Calculated properties

According to r2SCAN + spin-orbit coupling, Li2Zr(PO4)2 (P-3) has a SOC-induced valence-band spin splitting of 0.00 meV, a spin-splitting coefficient αVB of 0.00 eV Å, a conduction band spin-splitting energy of 0.00 meV and a conduction band spin splitting parameter αc of 0.00 eV Å.
At the r2SCAN + spin-orbit coupling level, C₁₀H₁₀N₂O₆ (#14) shows a SOC-induced valence-band spin splitting of 0.00 meV, a spin-splitting coefficient αVB of 0.00 eV Å, a conduction band spin-splitting energy of 0.00 meV and a conduction band spin splitting parameter αc of 0.00 eV Å.